Computed values

scalar-relativistic r2SCAN gives a free pair of neutral beryllium and nitrogen atoms (lowest-energy electronic solution found, classical scattering integral over the repulsive part of the pair potential, N impact on Be at rest, energy as E$_{lab}$) (remark: not checked against measurements) a nuclear stopping cross section (at 255 eV) of 120 eV Å², a nuclear stopping cross section (at 766 eV) of 152 eV Å², a nuclear stopping cross section (at 2554 eV) of 176 eV Å² and a nuclear stopping cross section (at 7663 eV) of 157 eV Å².
scalar-relativistic r2SCAN gives an isolated pair of neutral Cl and As atoms (lowest electronic state found, classical scattering by the repulsive part of the potential, As striking Cl at rest, by laboratory energy) (remark: not checked against measurements) a nuclear stopping cross section (at 311 eV) of 498 eV Å², a nuclear stopping cross section (at 934 eV) of 865 eV Å², a nuclear stopping cross section (at 3113 eV) of 1430 eV Å² and a nuclear stopping cross section (at 9340 eV) of 2070 eV Å².
scalar-relativistic r2SCAN gives a free pair of neutral tellurium and mercury atoms (lowest-energy electronic solution found, classical scattering integral over the repulsive part of the pair potential, Hg impact on Te at rest, energy as E$_{lab}$) (remark: not checked against measurements) a nuclear stopping cross section (at 257 eV) of 716 eV Å², a nuclear stopping cross section (at 772 eV) of 1430 eV Å², a nuclear stopping cross section (at 2572 eV) of 2800 eV Å² and a nuclear stopping cross section (at 7716 eV) of 4690 eV Å².
scalar-relativistic r2SCAN predicts that a free pair of neutral xenon and cesium atoms (lowest-energy electronic solution found, classical scattering integral over the repulsive part of the pair potential, Cs impact on Xe at rest, energy as E$_{lab}$) (remark: not checked against measurements) has a nuclear stopping cross section (at 201 eV) of 719 eV Å², a nuclear stopping cross section (at 604 eV) of 1270 eV Å², a nuclear stopping cross section (at 2012 eV) of 2240 eV Å² and a nuclear stopping cross section (at 6037 eV) of 3500 eV Å².
scalar-relativistic r2SCAN predicts that a free pair of neutral lithium and rhodium atoms (lowest-energy electronic solution found, classical scattering integral over the repulsive part of the pair potential, Rh impact on Li at rest, energy as E$_{lab}$) (remark: not checked against measurements) has a nuclear stopping cross section (at 1583 eV) of 349 eV Å², a nuclear stopping cross section (at 4748 eV) of 563 eV Å², a nuclear stopping cross section (at 15828 eV) of 833 eV Å² and a nuclear stopping cross section (at 47484 eV) of 986 eV Å².
scalar-relativistic r2SCAN gives a free pair of neutral chromium and zinc atoms (lowest-energy electronic solution found, classical scattering integral over the repulsive part of the pair potential, Cr impact on Zn at rest, energy as E$_{lab}$) (remark: not checked against measurements) a nuclear stopping cross section (at 180 eV) of 309 eV Å², a nuclear stopping cross section (at 539 eV) of 550 eV Å², a nuclear stopping cross section (at 1795 eV) of 952 eV Å² and a nuclear stopping cross section (at 5386 eV) of 1490 eV Å².
scalar-relativistic r2SCAN predicts that a free pair of neutral titanium and technetium atoms (lowest-energy electronic solution found, classical scattering integral over the repulsive part of the pair potential, Tc impact on Ti at rest, energy as E$_{lab}$) (remark: not checked against measurements) has a nuclear stopping cross section (at 305 eV) of 477 eV Å², a nuclear stopping cross section (at 914 eV) of 943 eV Å², a nuclear stopping cross section (at 3045 eV) of 1790 eV Å² and a nuclear stopping cross section (at 9136 eV) of 2720 eV Å².
scalar-relativistic r2SCAN predicts that the Os–Os pair (neutral atoms, isolated) (lowest electronic state found, classical scattering by the repulsive part of the potential, Os striking Os at rest, by laboratory energy) (remark: not checked against measurements) has a nuclear stopping cross section (at 200 eV) of 512 eV Å², a nuclear stopping cross section (at 600 eV) of 1070 eV Å², a nuclear stopping cross section (at 2000 eV) of 2190 eV Å² and a nuclear stopping cross section (at 6000 eV) of 3890 eV Å².
scalar-relativistic r2SCAN gives a free pair of neutral argon and rhenium atoms (lowest-energy electronic solution found, classical scattering integral over the repulsive part of the pair potential, Ar impact on Re at rest, energy as E$_{lab}$) (remark: not checked against measurements) a nuclear stopping cross section (at 121 eV) of 150 eV Å², a nuclear stopping cross section (at 364 eV) of 278 eV Å², a nuclear stopping cross section (at 1215 eV) of 502 eV Å² and a nuclear stopping cross section (at 3644 eV) of 777 eV Å².
scalar-relativistic r2SCAN gives a free pair of neutral helium and niobium atoms (lowest-energy electronic solution found, classical scattering integral over the repulsive part of the pair potential, Nb impact on He at rest, energy as E$_{lab}$) (remark: not checked against measurements) a nuclear stopping cross section (at 2421 eV) of 314 eV Å², a nuclear stopping cross section (at 7263 eV) of 469 eV Å², a nuclear stopping cross section (at 24211 eV) of 613 eV Å² and a nuclear stopping cross section (at 72634 eV) of 633 eV Å².
scalar-relativistic r2SCAN gives a free pair of neutral manganese and lead atoms (lowest-energy electronic solution found, classical scattering integral over the repulsive part of the pair potential, Mn impact on Pb at rest, energy as E$_{lab}$) (remark: not checked against measurements) a nuclear stopping cross section (at 127 eV) of 205 eV Å², a nuclear stopping cross section (at 380 eV) of 381 eV Å², a nuclear stopping cross section (at 1265 eV) of 694 eV Å² and a nuclear stopping cross section (at 3795 eV) of 1140 eV Å².
scalar-relativistic r2SCAN gives a free pair of neutral aluminum and manganese atoms (lowest-energy electronic solution found, classical scattering integral over the repulsive part of the pair potential, Mn impact on Al at rest, energy as E$_{lab}$) (remark: not checked against measurements) a nuclear stopping cross section (at 304 eV) of 398 eV Å², a nuclear stopping cross section (at 911 eV) of 695 eV Å², a nuclear stopping cross section (at 3036 eV) of 1060 eV Å² and a nuclear stopping cross section (at 9108 eV) of 1440 eV Å².
scalar-relativistic r2SCAN predicts that a free pair of neutral lithium and manganese atoms (lowest-energy electronic solution found, classical scattering integral over the repulsive part of the pair potential, Li impact on Mn at rest, energy as E$_{lab}$) (remark: not checked against measurements) has a nuclear stopping cross section (at 113 eV) of 33.4 eV Å², a nuclear stopping cross section (at 338 eV) of 49.5 eV Å², a nuclear stopping cross section (at 1126 eV) of 66.8 eV Å² and a nuclear stopping cross section (at 3379 eV) of 74.6 eV Å².
scalar-relativistic r2SCAN gives a free pair of neutral helium and magnesium atoms (lowest-energy electronic solution found, classical scattering integral over the repulsive part of the pair potential, He impact on Mg at rest, energy as E$_{lab}$) (remark: not checked against measurements) a nuclear stopping cross section (at 116 eV) of 30.5 eV Å², a nuclear stopping cross section (at 349 eV) of 34.5 eV Å², a nuclear stopping cross section (at 1165 eV) of 34.6 eV Å² and a nuclear stopping cross section (at 3494 eV) of 29.4 eV Å².
scalar-relativistic r2SCAN gives a free pair of neutral beryllium and zirconium atoms (lowest-energy electronic solution found, classical scattering integral over the repulsive part of the pair potential, Be impact on Zr at rest, energy as E$_{lab}$) (remark: not checked against measurements) a nuclear stopping cross section (at 110 eV) of 40.7 eV Å², a nuclear stopping cross section (at 330 eV) of 65.0 eV Å², a nuclear stopping cross section (at 1099 eV) of 94.6 eV Å² and a nuclear stopping cross section (at 3296 eV) of 112 eV Å².
scalar-relativistic r2SCAN predicts that a free pair of neutral bromine and mercury atoms (lowest-energy electronic solution found, classical scattering integral over the repulsive part of the pair potential, Hg impact on Br at rest, energy as E$_{lab}$) (remark: not checked against measurements) has a nuclear stopping cross section (at 351 eV) of 729 eV Å², a nuclear stopping cross section (at 1053 eV) of 1420 eV Å², a nuclear stopping cross section (at 3510 eV) of 2720 eV Å² and a nuclear stopping cross section (at 10531 eV) of 4470 eV Å².
scalar-relativistic r2SCAN predicts that a free pair of neutral molybdenum and ruthenium atoms (lowest-energy electronic solution found, classical scattering integral over the repulsive part of the pair potential, Ru impact on Mo at rest, energy as E$_{lab}$) (remark: not checked against measurements) has a nuclear stopping cross section (at 205 eV) of 450 eV Å², a nuclear stopping cross section (at 616 eV) of 915 eV Å², a nuclear stopping cross section (at 2053 eV) of 1810 eV Å² and a nuclear stopping cross section (at 6160 eV) of 2900 eV Å².
scalar-relativistic r2SCAN predicts that a free pair of neutral oxygen and lanthanum atoms (lowest-energy electronic solution found, classical scattering integral over the repulsive part of the pair potential, O impact on La at rest, energy as E$_{lab}$) (remark: not checked against measurements) has a nuclear stopping cross section (at 112 eV) of 61.5 eV Å², a nuclear stopping cross section (at 335 eV) of 117 eV Å² and a nuclear stopping cross section (at 1115 eV) of 192 eV Å².
scalar-relativistic r2SCAN predicts that an isolated pair of neutral Tc and Au atoms (lowest electronic state found, classical scattering by the repulsive part of the potential, Au striking Tc at rest, by laboratory energy) (remark: not checked against measurements) has a nuclear stopping cross section (at 301 eV) of 693 eV Å², a nuclear stopping cross section (at 904 eV) of 1370 eV Å², a nuclear stopping cross section (at 3012 eV) of 2710 eV Å² and a nuclear stopping cross section (at 9035 eV) of 4580 eV Å².
scalar-relativistic r2SCAN gives a free pair of neutral zirconium and ruthenium atoms (lowest-energy electronic solution found, classical scattering integral over the repulsive part of the pair potential, Zr impact on Ru at rest, energy as E$_{lab}$) (remark: not checked against measurements) a nuclear stopping cross section (at 190 eV) of 413 eV Å², a nuclear stopping cross section (at 571 eV) of 844 eV Å², a nuclear stopping cross section (at 1903 eV) of 1650 eV Å² and a nuclear stopping cross section (at 5708 eV) of 2610 eV Å².
scalar-relativistic r2SCAN predicts that a free pair of neutral bromine and rhenium atoms (lowest-energy electronic solution found, classical scattering integral over the repulsive part of the pair potential, Br impact on Re at rest, energy as E$_{lab}$) (remark: not checked against measurements) has a nuclear stopping cross section (at 143 eV) of 293 eV Å², a nuclear stopping cross section (at 429 eV) of 570 eV Å², a nuclear stopping cross section (at 1429 eV) of 1070 eV Å² and a nuclear stopping cross section (at 4287 eV) of 1780 eV Å².
scalar-relativistic r2SCAN gives an isolated pair of neutral C and Cr atoms (lowest electronic state found, classical scattering by the repulsive part of the potential, C striking Cr at rest, by laboratory energy) (remark: not checked against measurements) a nuclear stopping cross section (at 123 eV) of 68.8 eV Å², a nuclear stopping cross section (at 369 eV) of 121 eV Å², a nuclear stopping cross section (at 1231 eV) of 181 eV Å² and a nuclear stopping cross section (at 3693 eV) of 219 eV Å².
scalar-relativistic r2SCAN predicts that a free pair of neutral nickel and rubidium atoms (lowest-energy electronic solution found, classical scattering integral over the repulsive part of the pair potential, Rb impact on Ni at rest, energy as E$_{lab}$) (remark: not checked against measurements) has a nuclear stopping cross section (at 246 eV) of 437 eV Å², a nuclear stopping cross section (at 737 eV) of 838 eV Å², a nuclear stopping cross section (at 2456 eV) of 1590 eV Å² and a nuclear stopping cross section (at 7369 eV) of 2460 eV Å².
scalar-relativistic r2SCAN gives an isolated pair of neutral B and W atoms (lowest electronic state found, classical scattering by the repulsive part of the potential, B striking W at rest, by laboratory energy) (remark: not checked against measurements) a nuclear stopping cross section (at 106 eV) of 27.8 eV Å², a nuclear stopping cross section (at 318 eV) of 48.9 eV Å², a nuclear stopping cross section (at 1059 eV) of 78.9 eV Å² and a nuclear stopping cross section (at 3176 eV) of 108 eV Å².
scalar-relativistic r2SCAN gives an isolated pair of neutral Mg and Ge atoms (lowest electronic state found, classical scattering by the repulsive part of the potential, Mg striking Ge at rest, by laboratory energy) (remark: not checked against measurements) a nuclear stopping cross section (at 133 eV) of 151 eV Å², a nuclear stopping cross section (at 400 eV) of 265 eV Å², a nuclear stopping cross section (at 1335 eV) of 433 eV Å² and a nuclear stopping cross section (at 4004 eV) of 593 eV Å².
scalar-relativistic r2SCAN predicts that a free pair of neutral calcium and hafnium atoms (lowest-energy electronic solution found, classical scattering integral over the repulsive part of the pair potential, Hf impact on Ca at rest, energy as E$_{lab}$) (remark: not checked against measurements) has a nuclear stopping cross section (at 545 eV) of 693 eV Å², a nuclear stopping cross section (at 1636 eV) of 1280 eV Å², a nuclear stopping cross section (at 5454 eV) of 2330 eV Å² and a nuclear stopping cross section (at 16361 eV) of 3660 eV Å².
scalar-relativistic r2SCAN predicts that a free pair of neutral sodium and titanium atoms (lowest-energy electronic solution found, classical scattering integral over the repulsive part of the pair potential, Ti impact on Na at rest, energy as E$_{lab}$) (remark: not checked against measurements) has a nuclear stopping cross section (at 308 eV) of 390 eV Å², a nuclear stopping cross section (at 925 eV) of 606 eV Å², a nuclear stopping cross section (at 3082 eV) of 932 eV Å² and a nuclear stopping cross section (at 9246 eV) of 1210 eV Å².
scalar-relativistic r2SCAN gives a free pair of neutral barium and lanthanum atoms (lowest-energy electronic solution found, classical scattering integral over the repulsive part of the pair potential, Ba impact on La at rest, energy as E$_{lab}$) (remark: not checked against measurements) a nuclear stopping cross section (at 199 eV) of 665 eV Å², a nuclear stopping cross section (at 597 eV) of 1210 eV Å², a nuclear stopping cross section (at 1989 eV) of 2160 eV Å² and a nuclear stopping cross section (at 5966 eV) of 3430 eV Å².
scalar-relativistic r2SCAN predicts that a free pair of neutral sulfur and manganese atoms (lowest-energy electronic solution found, classical scattering integral over the repulsive part of the pair potential, S impact on Mn at rest, energy as E$_{lab}$) (remark: not checked against measurements) has a nuclear stopping cross section (at 158 eV) of 221 eV Å², a nuclear stopping cross section (at 475 eV) of 400 eV Å², a nuclear stopping cross section (at 1584 eV) of 662 eV Å² and a nuclear stopping cross section (at 4751 eV) of 912 eV Å².
scalar-relativistic r2SCAN predicts that a free pair of neutral niobium and iridium atoms (lowest-energy electronic solution found, classical scattering integral over the repulsive part of the pair potential, Ir impact on Nb at rest, energy as E$_{lab}$) (remark: not checked against measurements) has a nuclear stopping cross section (at 307 eV) of 645 eV Å², a nuclear stopping cross section (at 921 eV) of 1320 eV Å², a nuclear stopping cross section (at 3069 eV) of 2640 eV Å² and a nuclear stopping cross section (at 9207 eV) of 4420 eV Å².
scalar-relativistic r2SCAN gives a free pair of neutral sulfur and mercury atoms (lowest-energy electronic solution found, classical scattering integral over the repulsive part of the pair potential, S impact on Hg at rest, energy as E$_{lab}$) (remark: not checked against measurements) a nuclear stopping cross section (at 116 eV) of 116 eV Å², a nuclear stopping cross section (at 348 eV) of 218 eV Å², a nuclear stopping cross section (at 1160 eV) of 397 eV Å² and a nuclear stopping cross section (at 3479 eV) of 606 eV Å².
scalar-relativistic r2SCAN gives a free pair of neutral phosphorus and selenium atoms (lowest-energy electronic solution found, classical scattering integral over the repulsive part of the pair potential, Se impact on P at rest, energy as E$_{lab}$) (remark: not checked against measurements) a nuclear stopping cross section (at 355 eV) of 514 eV Å², a nuclear stopping cross section (at 1065 eV) of 882 eV Å², a nuclear stopping cross section (at 3550 eV) of 1470 eV Å² and a nuclear stopping cross section (at 10649 eV) of 2060 eV Å².